Cr substituting for Cu in Cu3N [Pm-3m] (8.33% Cr) was studied in HSEsol (remark: doubtful: differences from other cells or methods may come from unequal k-meshes, smearings or other settings), where its highest spin magnetic moment among all atomic sites equals 3.979 μB.
Within r2SCAN+rVV10, CrAs2 [Pnn2] is found to have a highest spin magnetic moment among all atomic sites of 2.669 μB.